Simulation summary

When a surface Ir atom (bonded to 9 Ir, and to O of the adsorbate; 1.2 Å below the adsorbate-free surface's top heavy atom) beside intact adsorbed HCOOH on Ir(111)-(2×2)-O (θ = 1/4, fcc sites) (0.98 nm⁻² coverage) is calculated with r²SCAN ΔSCF on r²SCAN+rVV10 geometries, the Ir 4f7/2 BE (vs. E_F, one-point calibration to experiment) is 60.51 eV, the Ir 4f7/2 core-level shift with respect to the substrate line is -0.30 eV, the initial-state contribution to the Ir 4f7/2 core-level shift relative to the substrate peak is -0.34 eV and the Ir 4f7/2 XPS shift due to final-state effects, measured from the substrate's own peak is 0.04 eV.